First-principles data

Calculations on Al on Sn's site in Sr2SnO4 (space group Cmce) with HSE06 yield an ε(0/-1) − E_v of 1.07 eV and an E_c − ε(0/-1) of 3.53 eV. With HSE06, we obtain for the point defect Ca_Cu in CuCaP (space group P63/mmc, No. 194) an ε(+1/0) − E_v of 0.38 eV and an E_c − ε(+1/0) of 0.04 eV. Calculations on the Hf_Si–C_Si complex in low quartz (silicon(IV) oxide) with r2SCAN (remark: C_Si–Hf_Si can rearrange into a lower defect) yield an ε(+1/0) − E_v of 0.30 eV. With HSE06, we obtain for interstitial Ge in Ag2GeS3 (space group Cmc21) (remark: further charges may be stable) an ε(+2/0) − E_v of 0.99 eV and an E_c − ε(+2/0) of 0.65 eV. Calculations on the point defect Nb_Hf in SnHfO4 (space group Cmmm, No. 65) with DD-RSH-CAM (remark: further charges may be stable) yield an ε(+1/0) − E_v of 3.95 eV, an E_c − ε(+1/0) of 1.46 eV, an ε(0/-1) − E_v of 5.16 eV and an E_c − ε(0/-1) of 0.25 eV. Calculations on B on Si's site next to a vacancy of O in Si2N2O (space group Cmc21) with PBE0 yield an ε(+1/0) − E_v of 3.21 eV and an ε(0/-1) − E_v of 4.30 eV. Calculations on the point defect H_i in GaYS3 (space group Ama2, No. 40) with HSE06 yield an ε(+1/-1) − E_v of 2.15 eV and an E_c − ε(+1/-1) of 0.70 eV. With HSE06, we obtain for the point defect Dy_Cd in cadmium monosulfide (CdS) (space group P63mc, No. 186) (2b position, fractional coordinates 1/3, 2/3, 0.17) (remark: 4f levels left out) an ε(+1/0) − E_v of 2.14 eV and an E_c − ε(+1/0) of 0.03 eV.